Simulation summary

Compound, Space group, Theory, Remark, Result
triclinic Sn₂Hf₂Te₃SSe₄, P1, PET-OMat-S (machine-learned potential), -, G_H 5.55 GPa; Young's modulus (Voigt–Reuss–Hill average) 14.04 GPa; highest zone-center phonon frequency of the computed cell 338.3 cm⁻¹; ΔH_mix relative to HfSnS₂Se₂ (C2) and HfSnTe₂Se₂ (C2) 2.778 meV/atom; Hill-averaged Poisson ratio 0.265; longitudinal sound speed in the polycrystalline material 1.867 km/s
orthorhombic CaZnCu₄ intermetallic, Cmmm, PET-MAD-S 1.6 (machine-learned potential), -, G_H 41.13 GPa; Young's modulus (Voigt–Reuss–Hill average) 106.9 GPa; highest zone-center phonon frequency of the computed cell 247.4 cm⁻¹; ΔH_mix relative to CaZn₅ (P6/mmm) and CaCu₅ (P6/mmm) -23.90 meV/atom; Hill-averaged Poisson ratio 0.299; longitudinal sound speed in the polycrystalline material 4.670 km/s
cubic Pb₄Te₃S, Pm-3m, GGA-PBEsol, doubtful, G_H 27.56 GPa; Young's modulus (Voigt–Reuss–Hill average) 69.42 GPa; Hill-averaged Poisson ratio 0.259; longitudinal sound speed in the polycrystalline material 3.226 km/s; polycrystalline transverse sound velocity 1.839 km/s; Debye temperature Θ_D from the average sound velocity 192.3 K
Ti2Cu12AlNi, Fmm2, EAM (force field), -, G_H 25.02 GPa; Young's modulus (Voigt–Reuss–Hill average) 67.56 GPa; highest zone-center phonon frequency of the computed cell 290.7 cm⁻¹; ΔH_mix relative to TiCu₆Al (Pmm2) and TiCu₆Ni (Pmm2) -1.121 meV/atom; Hill-averaged Poisson ratio 0.350; longitudinal sound speed in the polycrystalline material 3.791 km/s
MnSb4, P-1, MACE-MPA-0 (machine-learned potential), -, G_H 22.85 GPa; Young's modulus (Voigt–Reuss–Hill average) 55.97 GPa; highest zone-center phonon frequency of the computed cell 220.3 cm⁻¹; Hill-averaged Poisson ratio 0.225; longitudinal sound speed in the polycrystalline material 3.126 km/s; polycrystalline transverse sound velocity 1.862 km/s
monoclinic InAlAsBi, Cm, GGA-PBE, -, G_H 22.58 GPa; Young's modulus (Voigt–Reuss–Hill average) 57.59 GPa; Hill-averaged Poisson ratio 0.275; longitudinal sound speed in the polycrystalline material 3.593 km/s; polycrystalline transverse sound velocity 2.001 km/s; Debye temperature Θ_D from the average sound velocity 210.4 K
monoclinic yttrium scandium aluminum nitride (Y₂ScAlN₄), P2/m, PET-OMat-S+D3(BJ) (machine-learned potential), -, G_H 115.4 GPa; Young's modulus (Voigt–Reuss–Hill average) 286.1 GPa; Hill-averaged Poisson ratio 0.239; longitudinal sound speed in the polycrystalline material 8.019 km/s; polycrystalline transverse sound velocity 4.694 km/s; Debye temperature Θ_D from the average sound velocity 674.6 K
orthorhombic GaIn₃As₃P, Amm2, MACE-MPA-0+D3(BJ) (machine-learned potential), -, G_H 23.31 GPa; Young's modulus (Voigt–Reuss–Hill average) 61.94 GPa; ΔH_mix relative to In₃GaP₄ (Amm2) and In₃GaAs₄ (Amm2) 11.03 meV/atom; Hill-averaged Poisson ratio 0.329; calculated Vickers hardness (empirical relation) 3.520 GPa; longitudinal sound speed in the polycrystalline material 4.175 km/s
tetragonal indium aluminum nitride (In₇AlN₈), P-42m, GFN1-xTB (tight binding), -, G_H 32.74 GPa; Young's modulus (Voigt–Reuss–Hill average) 86.27 GPa; elastic tensor component C11 112.5 GPa; elastic tensor component C12 61.70 GPa; elastic tensor component C13 62.19 GPa; elastic tensor component C33 112.0 GPa
cubic TaMo₃ intermetallic, Fm-3m, PET-MAD-S 1.6 (machine-learned potential), -, G_H 88.21 GPa; Young's modulus (Voigt–Reuss–Hill average) 227.4 GPa; ΔE_mix vs. Im-3m Mo and Im-3m Ta -114.4 meV/atom; Hill-averaged Poisson ratio 0.289; longitudinal sound speed in the polycrystalline material 4.970 km/s; polycrystalline transverse sound velocity 2.708 km/s
trigonal magnesium cadmium zinc sulfide (MgCd₂ZnS₄), P3m1, PET-OMAD-S (machine-learned potential), -, G_H 19.20 GPa; Young's modulus (Voigt–Reuss–Hill average) 52.18 GPa; elastic tensor component C11 86.82 GPa; elastic tensor component C12 50.81 GPa; elastic tensor component C13 43.33 GPa; elastic tensor component C33 106.9 GPa
monoclinic Cd₂ZnMg₃S₃Se₃, Cm, PET-MAD-S 1.6 (machine-learned potential), -, G_H 20.09 GPa; Young's modulus (Voigt–Reuss–Hill average) 53.73 GPa; highest zone-center phonon frequency of the computed cell 342.1 cm⁻¹; ΔH_mix relative to MgZnSSe (R3m) and MgCdSSe (R3m) -4.819 meV/atom; Hill-averaged Poisson ratio 0.337; longitudinal sound speed in the polycrystalline material 4.571 km/s